* VGe2 (#180), (11-20)-oriented surface: r2SCAN meta-GGA vacuum work function 4.19 eV